{"formula": "CaGdSSe", "sg": "P4mm", "xc": "SevenNet-0 (machine-learned potential)", "remark": "not the ground state", "volume [Å³/atom]": 24.0}
{"formula": "Al8PAs5Sb2", "sg": "R3m", "xc": "r²SCANh", "calculated smallest direct gap [eV]": 1.651}
{"formula": "Lu3Sb8Y5", "sg": "R-3m", "xc": "r2SCAN", "density [g/cm³]": 6.884, "mean distance to the nearest neighbour [Å]": 3.071, "lattice constant a [Å]": 8.720, "lattice constant c [Å]": 21.36, "mean distance from the Lu site to its 6 nearest neighbours [Å]": 3.059}
{"formula": "Co4Ge2Ni", "sg": "R-3m", "xc": "PBEsol+DMFT", "largest lasting moment of a d shell in the paramagnet [μB]": 0.314, "largest instantaneous moment of a d shell [μB]": 1.425, "mass enhancement of the quasiparticles": 1.671}
{"formula": "C12H8N2Se4", "sg": "P-1", "xc": "LDA", "hole mass (harmonic mean over directions) [m_e]": 1.528}
{"formula": "TaS2", "sg": "P42/mnm", "xc": "LDA", "calculated band gap [eV]": 0.00}
{"formula": "NaCl-type barium oxide", "case": "+3% shear strain between [001] and [110]", "xc": "LDA", "remark": "doubtful", "mean electron effective mass [m_e]": 0.46, "expt.": "unstrained BaO (phase not stated): electron mass 0.86 m_e (500 to 700 K, polaron, Hall mobility)"}
{"formula": "monoclinic fergusonite lutetium niobate", "case": "+4.5% biaxial strain in the (001) plane", "xc": "PBEsol", "median energy of the optical transitions [eV]": 8.068, "energy relative to the unstrained cell [meV/atom]": 16.60}
{"formula": "CF3I3Si", "sg": "C2/m", "case": "at 1.5 GPa", "xc": "r²SCAN+D3(BJ)+SOC", "remark": "doubtful", "mean electron effective mass [m_e]": 1.07}
{"formula": "Al2SSe", "sg": "P-6m2", "xc": "r²SCAN+D3(BJ)", "formation energy [eV/atom]": -0.92}
{"formula": "TaAg", "sg": "Pm-3m", "xc": "PBEsol", "volume [Å³/atom]": 17.2}
{"formula": "Ti2P2O9", "sg": "P21/c", "xc": "PBEsol", "calculated smallest direct gap [eV]": 3.129}
{"formula": "Hf2TaNbS8", "sg": "P3m1", "xc": "PBEsol+DMFT", "calculated band gap [eV]": 0.00}
{"formula": "AgTa2", "sg": "Fmmm", "xc": "r²SCAN+rVV10", "formation energy [eV/atom]": 0.15}
{"formula": "TiSi2-type titanium digermanide", "case": "+3% uniaxial strain along [100], other dimensions held", "xc": "SevenNet-0 (machine-learned potential)", "energy relative to the unstrained cell [meV/atom]": 5.997, "uniaxial stress, positive in tension [GPa]": 4.022}
{"formula": "cubic germanium selenide", "xc": "TM", "remark": "doubtful: it includes the strain energy of another functional's geometry", "energy relative to the Pmma structure [meV/atom]": -22.51}
{"formula": "HfNF", "sg": "R-3m", "xc": "HSE06", "remark": "doubtful: two programs disagree under PBEsol", "density [g/cm³]": 10.12}
{"formula": "Si4Ta3Ti3", "sg": "Amm2", "xc": "PBEsol", "volume [Å³/atom]": 15.1}
{"formula": "In2MgZn", "sg": "R-3m", "xc": "PBEsol", "bulk modulus [GPa]": 49}
{"formula": "CaGe2MnRu", "sg": "I-4m2", "case": "spins up-up-down", "xc": "WC", "net magnetic moment [μB/atom]": 0.17}
{"formula": "Co2HfSi2", "sg": "I4/mmm", "xc": "r2SCAN", "volume [Å³/atom]": 13.1}
{"formula": "CsAgC2", "sg": "P42/mmc", "xc": "PET-OMAD-S (machine-learned potential)", "shear modulus (Hill average) [GPa]": 10.03, "Young's modulus (Hill average) [GPa]": 26.64, "elastic constant C11 [GPa]": 140.2, "elastic constant C12 [GPa]": 5.74, "elastic constant C13 [GPa]": 8.33, "elastic constant C33 [GPa]": 14.52}
{"formula": "LaPtSnSi", "sg": "Cmcm", "case": "on the lattice of LaPtGeSi", "xc": "PBEsol", "density of states within about 0.2 eV of the Fermi level [states/eV per atom]": 0.357}
{"formula": "BaLuP2O8", "sg": "P-3m1", "case": "at 4 GPa", "xc": "r2SCAN", "lattice constant a [Å]": 5.288, "lattice constant c [Å]": 7.364, "density [g/cm³]": 4.677, "mean distance to the nearest neighbour [Å]": 1.684, "shortest distance from O to its first shell of neighbours [Å]": 1.527, "longest distance from O to its first shell of neighbours [Å]": 1.527}